DFT results

At the vdW-DF-cx level, monoclinic Mo<sub>2</sub>CrLi<sub>3</sub>O<sub>6</sub> (C2/m, No. 12) (remark: not the ground state; doubtful) shows an energy relative to the composition-weighted average of LiMoO<sub>2</sub> and LiCrO<sub>2</sub> in their R-3m forms of 37.69 meV per atom.